{"formula": "gaseous HfCp(OMe)2⁻", "case": "singlet, anion of: (cyclopentadienyl)dimethoxohafnium", "xc": "ωB97X-D3(BJ)", "remark": "more diffuse functions might bind the anion more; the ion is at best metastable", "zero-point energy [eV]": 4.478}
{"formula": "gaseous GaCpMe2⁺", "case": "doublet, cation of: (cyclopentadienyl)dimethylgallium", "xc": "ωB97X-D3(BJ)", "zero-point energy [eV]": 4.207}
{"formula": "gaseous GeH2(OH)2⁺", "case": "doublet, cation of: dihydroxygermane", "xc": "ωB97X-D3(BJ)", "zero-point energy [eV]": 1.180, "lowest harmonic wavenumber ν̃_min [cm^-1]": 309, "highest normal-mode frequency (harmonic) [cm^-1]": 3740}
{"formula": "gaseous CHClBr2⁺", "case": "doublet, rearranged, cation of: dibromochloromethane", "xc": "ωB97X-D3(BJ)", "zero-point energy [eV]": 0.515, "lowest harmonic wavenumber ν̃_min [cm^-1]": 188, "highest normal-mode frequency (harmonic) [cm^-1]": 3212}
{"formula": "gaseous Ta(NtBu)(OH)2⁺", "case": "singlet, cation of: (tert-butylimido)dihydroxotantalum", "xc": "ωB97X-D3(BJ)", "zero-point energy [eV]": 4.203}
{"formula": "gaseous MoCpH(CO)3⁻", "case": "doublet, rearranged, anion of: tricarbonyl(cyclopentadienyl)hydridomolybdenum", "xc": "ωB97X-D3(BJ)", "zero-point energy [eV]": 3.229}
{"formula": "gaseous RhCl2Br", "case": "name: bromodichlororhodium", "xc": "ωB97X-D3(BJ)", "remark": "a ground state's spin is unsure", "zero-point energy [eV]": 0.090}
{"formula": "gaseous PO(OMe)⁺", "case": "doublet, cation of: methoxooxophosphorus", "xc": "ωB97X-D3(BJ)", "zero-point energy [eV]": 1.250, "lowest harmonic wavenumber ν̃_min [cm^-1]": 70, "highest normal-mode frequency (harmonic) [cm^-1]": 3245}
{"formula": "gaseous InMe(NiPr2)⁻", "case": "singlet, anion of: (diisopropylamido)(methyl)indium", "xc": "ωB97X-D3(BJ)", "zero-point energy [eV]": 6.194}
{"formula": "gaseous NbF2Cl2⁺", "case": "singlet, cation of: dichlorodifluoroniobium", "xc": "ωB97X-D3(BJ)", "zero-point energy [eV]": 0.216, "lowest harmonic wavenumber ν̃_min [cm^-1]": 135, "highest normal-mode frequency (harmonic) [cm^-1]": 815}
{"formula": "gaseous SbH2(OEt)⁻", "case": "doublet, anion of: ethoxodihydridoantimony", "xc": "ωB97X-D3(BJ)", "zero-point energy [eV]": 2.187}
{"formula": "gaseous SiFBr3⁻", "case": "doublet, anion of: tribromofluorosilane", "xc": "ωB97X-D3(BJ)", "zero-point energy [eV]": 0.152, "lowest harmonic wavenumber ν̃_min [cm^-1]": 54, "highest normal-mode frequency (harmonic) [cm^-1]": 824}
{"formula": "gaseous SiCl2(NCMe)⁺", "case": "doublet, cation of: (acetonitrile)dichlorosilicon", "xc": "ωB97X-D3(BJ)", "zero-point energy [eV]": 1.401}
{"formula": "gaseous ZnEt2(NMe3)", "case": "name: diethyl(trimethylamine)zinc", "xc": "ωB97X-D3(BJ)", "zero-point energy [eV]": 6.869}
{"formula": "gaseous Ta(OEt)4⁺", "case": "singlet, cation of: tetraethoxotantalum", "xc": "ωB97X-D3(BJ)", "zero-point energy [eV]": 7.721}
{"formula": "gaseous InH2(OEt)⁻", "case": "doublet, anion of: ethoxodihydridoindium", "xc": "ωB97X-D3(BJ)", "zero-point energy [eV]": 2.159}
{"formula": "gaseous ReOCl2", "case": "name: dichlorooxorhenium", "xc": "ωB97X-D3(BJ)", "zero-point energy [eV]": 0.152}
{"formula": "gaseous Ir(Me-amd)(cod)", "case": "name: (1,5-cyclooctadiene)(N,N'-dimethylacetamidinato)iridium", "xc": "ωB97X-D3(BJ)", "zero-point energy [eV]": 8.630}
{"formula": "gaseous nBu⁺", "case": "singlet, rearranged, cation of: butyl radical", "xc": "ωB97X-D3(BJ)", "zero-point energy [eV]": 3.197}
{"formula": "gaseous Sn(NHMe)4⁺", "case": "doublet, cation of: tetrakis(methylamido)tin", "xc": "ωB97X-D3(BJ)", "zero-point energy [eV]": 5.860}
{"formula": "gaseous BMe2(OAc)⁻", "case": "doublet, anion of: (acetato)dimethylborane", "xc": "ωB97X-D3(BJ)", "remark": "the ion is at best metastable", "zero-point energy [eV]": 3.471}
{"formula": "gaseous CrO2(OH)2⁺", "case": "doublet, cation of: dihydroxodioxochromium", "xc": "ωB97X-D3(BJ)", "zero-point energy [eV]": 0.904, "lowest harmonic wavenumber ν̃_min [cm^-1]": 245, "highest normal-mode frequency (harmonic) [cm^-1]": 3734}
{"formula": "gaseous AlFI2", "case": "name: fluorodiiodoaluminium", "xc": "ωB97X-D3(BJ)", "zero-point energy [eV]": 0.126}
{"formula": "gaseous SnCl2(thf)⁻", "case": "doublet, in loosely held pieces, anion of: dichloro(tetrahydrofuran)tin", "xc": "ωB97X-D3(BJ)", "zero-point energy [eV]": 3.277}
{"formula": "gaseous C6F12O⁺", "case": "doublet, cation of: perfluoro(2-methyl-3-pentanone)", "xc": "ωB97X-D3(BJ)", "zero-point energy [eV]": 2.038}
{"formula": "gaseous SiMe(OH)3⁺", "case": "doublet, cation of: trihydroxy(methyl)silane", "xc": "ωB97X-D3(BJ)", "zero-point energy [eV]": 2.111}
{"formula": "gaseous Ir(C4H6)", "case": "name: (butadiene)iridium", "xc": "ωB97X-D3(BJ)", "zero-point energy [eV]": 2.394}
{"formula": "gaseous Zn(NEt2)", "case": "name: (diethylamido)zinc", "xc": "ωB97X-D3(BJ)", "zero-point energy [eV]": 3.760}
{"formula": "gaseous ScCl3", "case": "name: scandium trichloride", "xc": "ωB97X-D3(BJ)", "zero-point energy [eV]": 0.100}
{"formula": "gaseous Y(vinyl)Cl2", "case": "name: dichloro(vinyl)yttrium", "xc": "ωB97X-D3(BJ)", "zero-point energy [eV]": 1.156, "lowest harmonic wavenumber ν̃_min [cm^-1]": 33, "highest normal-mode frequency (harmonic) [cm^-1]": 3197}
{"formula": "gaseous GeH2(NCMe)⁺", "case": "doublet, cation of: (acetonitrile)dihydridogermanium", "xc": "ωB97X-D3(BJ)", "zero-point energy [eV]": 1.687}
{"formula": "gaseous ICl2⁺", "case": "singlet, cation of: iodine dichloride", "xc": "ωB97X-D3(BJ)", "zero-point energy [eV]": 0.063}